Computed values

When H<sub>2</sub>O(ad) on a Mo(321) slab preloaded with 1.8 acac ligands per nm² (1.67 nm² cell, acac: acetylacetonate) is calculated with RPBE//rev-vdW-DF2 (remark: the same calculation in rev-vdW-DF2 missed its lab check on clean surfaces; the layer has a lower arrangement that the search missed; the clean surface's cell may differ in width), the change in adsorption energy from the clean surface (positive if weaker) is 0.52 eV.
We ran HSE06 on r2SCAN geometries on a Ga atom (neighbours O at 1.82, 1.87 and 1.89 Å; H at 1.58 Å; nearest metal Zn at 2.86 Å; 1.58 Å from the defect) at an O vacancy with one H 2.0 Å away (charge 0; as H on metal; the missing O was bonded to 2 Ga and 1 Zn; the metals nearest to the vacant site are Ga at 1.6 Å, Zn at 2.1 Å, Ga at 2.3 Å, Ga at 3.1 Å and Zn at 3.1 Å) in amorphous In-Ga-Zn oxide (In:Ga:Zn = 1:2:1) (remark: a learned potential made the glass; this form is never the stable one in HSE06) and found that its net s spin on the atom (in its PAW sphere) is 0.003 electrons, its net p spin on the atom (in its PAW sphere) is 0.008 electrons and its net d spin on the atom (in its PAW sphere) is 0.001 electrons.